Simulation summary

formula & system & theory & remark & E$_{TS}$ − E$_{IS}$, with the reactants adsorbed separately as the initial state [eV] \\
\hline
elementary step H$_{2}$* + F* → HF* + H* on RuAl(110) with mixed Al/Ru termination & - & r2SCAN+rVV10//rev-vdW-DF2 & the same calculation in rev-vdW-DF2 missed its lab check; DFT didn't follow the whole path; the saddle is mainly another motion than the bond's breaking; the slab's lower magnetic state isn't used & 1.13 \\
the reaction ZrCl4* + Al* → ZrCl3* + AlCl* on Al-terminated D023-ZrAl3(110) & - & rev-vdW-DF2 & this method missed its lab check; the saddle is only one stage's, and another may be higher; the barrier may be too low, as DFT didn't follow the whole path; DFT didn't follow the whole path & 1.06 \\
Si$_{3}$H$_{8}$* + Br* → SiH$_{3}$SiH$_{2}$SiH$_{2}$* + HBr* on Si-terminated tetragonal WSi$_{2}$(112) at a precoverage of 6.4 Br/nm² & slab cell with a surface area of 1.24 nm² & optB88-vdW//rev-vdW-DF2 & the same calculation in rev-vdW-DF2 missed its lab check on clean surfaces' barriers; the surface itself rearranges; the layer rearranges into a higher form than its reference, and a lower one may exist; the layer has a lower arrangement that the search missed; the barrier may be too high, as the path starts above the reactants' lowest state & 2.35 \\
the reaction H2* + Cl* → HCl* + H* on Si-terminated Mo5Si3(110) & - & RPBE//rev-vdW-DF2 & - & 1.43 \\
the reaction RhCl(PF3)2* + B* → Rh(PF3)2* + BCl* on Rh(100) & - & RPBE//rev-vdW-DF2 & a bond is so stretched that an adsorbate may be little more than its pieces; the barrier may be far too high, as the path may not begin at the reactant's lowest pose & 0.75 \\
cyclo[C(CH$_{2}$O)CHCHCHCH](ads) + O(ads) → cyclo[C(CHO)CHCHCHCH](ads) + OH(ads) on Ir(100) & - & r2SCAN+rVV10//rev-vdW-DF2 & the same calculation in rev-vdW-DF2 missed its lab check & 1.40 \\
H$_{2}$O* + I* → HI* + OH* step on the (110) facet of tetragonal-phase MoSi$_{2}$ with Mo/Si termination & - & optB88-vdW//rev-vdW-DF2 & the same calculation in rev-vdW-DF2 missed its lab check & 0.89 \\
reaction Mo(CH2CHCH2)Cp(CO)2* + O* → Mo(CH2CHCH2)(CO)2* + cyclo[CH(O)CHCHCHCH]* on Mo(321) precovered with 10.8 O per nm² & slab cell with a surface area of 1.67 nm² & r2SCAN+rVV10//rev-vdW-DF2 & the same calculation in rev-vdW-DF2 missed its lab check on clean surfaces' barriers; an adsorbed state may be short-lived; it may split as it lands; the barrier may be far too high, as the path may not begin at the reactant's lowest pose; only an estimate, as no saddle converged & 3.16 \\
reaction HfCpCl3* + H* → HfCl3* + CpH* on Hf/N-terminated HfN(100) & - & RPBE//rev-vdW-DF2 & the saddle is only one stage's, and another may be higher; DFT didn't follow the whole path & 1.55 \\
surface reaction NH$_{3}$* + I* → NH$_{2}$* + HI* on ScSi(010) (setting c < a < b) with a mixed Sc/Si surface termination & - & r2SCAN+rVV10//rev-vdW-DF2 & the same calculation in rev-vdW-DF2 missed its lab check; a lower path, on which other bonds change too, may exist & 2.44 \\
reaction IrF6* + Al* → IrF5* + AlF* on Al/Ir-terminated IrAl(110) precovered with 3.9 Al per nm² & slab cell with a surface area of 1.02 nm² & rev-vdW-DF2 & this method missed its lab check on clean surfaces' barriers; an adsorbed state may be short-lived; it may split as it lands; the saddle is mainly another motion than the bond's breaking; further bonds break past the saddle & 0.35 \\
reaction H$_{2}$* + O* → OH* + H* on Ru(10-15) precovered with 8.9 O per nm² & slab cell with a surface area of 1.35 nm² & RPBE//rev-vdW-DF2 & the layer rearranges into a higher form than its reference, and a lower one may exist; the search may have missed a lower arrangement of the layer & 0.55 \\
the reaction AlCl3* + CuCl* → AlCl4* + Cu* on Al/Cu-terminated θ-CuAl2(101) & - & RPBE//rev-vdW-DF2 & - & 0.71 \\
surface reaction Ni(C$_{2}$H$_{5}$)Cl_ads + H_ads → NiCl_ads + C$_{2}$H$_{6}$_ads on Al-terminated Ni$_{2}$Al$_{3}$(10-11) & - & rev-vdW-DF2 & this method missed its lab check; the saddle is only one stage's, and another may be higher; DFT didn't follow the whole path & 0.95 \\
reaction CuCl* + H* → Cu* + HCl* on Al/Cu-terminated η2-CuAl(001) (axes b < c < a) & - & r2SCAN+rVV10//rev-vdW-DF2 & the same calculation in rev-vdW-DF2 missed its lab check; only an estimate, as no saddle converged; the top lies below the separated reactants or products & 1.98 \\
step TiBr$_{4}$* + SiH$_{3}$* → TiBr$_{3}$* + SiH$_{3}$Br* on the Si/Ti-terminated (131) facet of C54-TiSi$_{2}$ (axes a < b < c) & - & r2SCAN+rVV10//rev-vdW-DF2 & the same calculation in rev-vdW-DF2 missed its lab check; a lower path, on which other bonds change too, may exist & 1.26 \\
elementary step NH* + O* → OH* + N* on CoSi$_{2}$(110) with mixed Co/Si termination & - & rev-vdW-DF2 & this method missed its lab check; the top lies below the separated reactants or products & 1.39 \\
H* transfer to an acac ligand of Pt(acac)2* giving Pt(acac)* + Hacac* on Pt(111) & Hacac: acetylacetone (enol), acac: acetylacetonate & RPBE//rev-vdW-DF2 & the saddle is only one stage's, and another may be higher; DFT didn't follow the whole path & 1.58 \\
surface step TaF$_{5}$* + Si* → TaF$_{4}$* + SiF* on the Si-terminated TaSi$_{2}$(10-12) surface carrying 11.8 preadsorbed Si per nm² & slab cell with a surface area of 1.53 nm² & RPBE//rev-vdW-DF2 & the surface itself rearranges; the barrier may be too low, as DFT didn't follow the whole path; DFT didn't follow the whole path & 0.93 \\
reaction ZrCp2Cl2* + Si* → ZrCp2Cl* + SiCl* on Si-terminated ZrSi2(021) (axes c < a < b) & - & optB88-vdW//rev-vdW-DF2 & the same calculation in rev-vdW-DF2 missed its lab check; the barrier may be far too high, as the path may not begin at the reactant's lowest pose & 0.79 \\
elementary step Co(CO)$_{4}$* + O* → Co(CO)$_{3}$* + CO$_{2}$* on Co(0001) & - & RPBE//rev-vdW-DF2 & a ligand is bound by another atom than usual; a lower path, on which other bonds change too, may exist; only an estimate, as no saddle converged & 1.94 \\